{"compound": "Cu3O6V", "space_group": "No. 36", "method": "r2SCAN+U", "energy of formation [eV/atom]": -1.23}
{"compound": "Nd63Sc", "space_group": "No. 225", "method": "DFT (r2SCAN)", "energy of formation [eV/atom]": 0.02}
{"compound": "CoRu3Si4Sr2", "space_group": "No. 115", "method": "DFT (r2SCAN)", "energy of formation [eV/atom]": -0.65}
{"compound": "DyP3Pt4", "space_group": "No. 123", "method": "DFT (r2SCAN)", "energy of formation [eV/atom]": -0.68}
{"compound": "AlIn4Zr5", "space_group": "No. 123", "method": "r2SCAN+rVV10", "energy of formation [eV/atom]": -0.46}
{"compound": "AsS6Sb3", "space_group": "No. 8", "system": "spin polarisation off", "method": "r2SCAN+D4", "energy of formation [eV/atom]": -0.26}
{"compound": "CInTa2", "space_group": "No. 194", "method": "DFT (r2SCAN)", "energy of formation [eV/atom]": -0.46}
{"compound": "Hf5Se", "space_group": "No. 12", "method": "DFT (r2SCAN)", "energy of formation [eV/atom]": -0.20}
{"compound": "Bi2O6S", "space_group": "No. 15", "method": "DFT (r2SCAN)", "energy of formation [eV/atom]": -1.48}
{"compound": "AsCa8Fe8La8O48Sn7", "space_group": "No. 1", "method": "r2SCAN+U", "energy of formation [eV/atom]": -2.66}
{"compound": "Nb3Ta4W", "space_group": "No. 123", "method": "DFT (r2SCAN)", "energy of formation [eV/atom]": -0.02}
{"compound": "Sc2NbNi9", "space_group": "P63/mmc", "method": "DFT (r2SCAN)", "energy of formation [eV/atom]": -0.36}
{"compound": "As2O6SnTl2", "space_group": "No. 166", "method": "r2SCAN+rVV10", "energy of formation [eV/atom]": -1.39}
{"compound": "Cu2GeHgS3Te", "space_group": "No. 8", "method": "HSE06+D3", "energy of formation [eV/atom]": -0.31}
{"compound": "Ag3S2Se2Ta", "space_group": "No. 5", "method": "r2SCAN+rVV10", "energy of formation [eV/atom]": -0.45}
{"compound": "ClF71In12P12", "space_group": "No. 8", "method": "DFT (r2SCAN)", "energy of formation [eV/atom]": -2.60}
{"compound": "GeNi2Zr", "space_group": "No. 194", "method": "DFT (r2SCAN)", "energy of formation [eV/atom]": -0.64}
{"compound": "CoGa2Gd", "space_group": "No. 65", "method": "DFT (r2SCAN)", "energy of formation [eV/atom]": -0.51}
{"compound": "FeAl15Sn8O32", "space_group": "P1", "method": "DFT (r2SCAN)", "energy of formation [eV/atom]": -2.60}
{"compound": "Mn2NbS6", "space_group": "No. 12", "method": "r2SCAN+rVV10", "energy of formation [eV/atom]": -0.89}
{"compound": "Cu3Ga", "space_group": "No. 59", "method": "DFT (r2SCAN)", "energy of formation [eV/atom]": -0.10}
{"compound": "GeMnO4Zn", "space_group": "No. 62", "method": "r2SCAN+U", "energy of formation [eV/atom]": -1.90}
{"compound": "CaGePt3", "space_group": "No. 129", "method": "DFT (r2SCAN)", "energy of formation [eV/atom]": -0.80}
{"compound": "Al4AsSb3", "space_group": "No. 121", "method": "r2SCAN+rVV10", "energy of formation [eV/atom]": -0.31}